DFT results

orthorhombic ordered W0.75Mo0.25O3 (Pmm2, No. 25), +1.6% biaxial strain in the (001) plane, other dimensions held
functional: PET-MAD-S 1.6 (machine-learned potential)
lowest optical phonon at the zone centre (negative if imaginary): -229.9 cm⁻¹

cubic zirconium nitride, +1.5% biaxial strain in the (001) plane
functional: LDA
lowest optical phonon at the zone centre (negative if imaginary): 472.3 cm⁻¹

orthorhombic WTiO4 (Pmmm, No. 47)
functional: PET-OMAD-S (machine-learned potential)
lowest optical phonon at the zone centre (negative if imaginary): -76.53 cm⁻¹

Pd3CuSn4 (P-3m1)
functional: PET-OMat-S (machine-learned potential)
lowest optical phonon at the zone centre (negative if imaginary): 61.18 cm⁻¹

Ti2NBr (P-6m2), +1% biaxial strain in the (0001) plane
functional: PBE
lowest optical phonon at the zone centre (negative if imaginary): 140.4 cm⁻¹

orthorhombic ordered Si0.5Sn0.5 (Pmma, No. 51)
functional: WC
lowest optical phonon at the zone centre (negative if imaginary): 37.43 cm⁻¹

SiGe (R-3m), -1% biaxial strain in the (0001) plane
functional: Tersoff (force field)
lowest optical phonon at the zone centre (negative if imaginary): 145.2 cm⁻¹

cubic NiRhZnSi (F-43m, No. 216), at 6 GPa
functional: PET-OMat-S (machine-learned potential)
lowest optical phonon at the zone centre (negative if imaginary): 155.8 cm⁻¹

fluorite-type CoSi2 (Fm-3m), +1.6% biaxial strain in the (001) plane
functional: PET-MAD-S 1.6 (machine-learned potential)
lowest optical phonon at the zone centre (negative if imaginary): 282.6 cm⁻¹

hexagonal vanadium nitride (P-6m2, No. 187), on the lattice of TaN
functional: PBE
lowest optical phonon at the zone centre (negative if imaginary): 131.6 cm⁻¹

Hg4SSe2Te (P3m1)
functional: r²SCAN
lowest optical phonon at the zone centre (negative if imaginary): 14.70 cm⁻¹

tetragonal ordered Mg0.25Zn0.75O (P-4m2, No. 115), +4.5% uniaxial strain along [110]
functional: MACE-MPA-0 (machine-learned potential)
lowest optical phonon at the zone centre (negative if imaginary): 101.5 cm⁻¹